Computed values

r²SCAN gives C₃TaTiV (I4mm) (-0.8% biaxial strain in the (001) plane) a near-Fermi-level density of states (DOS, window half-width ≈ 0.2 eV) of 0.420 states/eV per atom.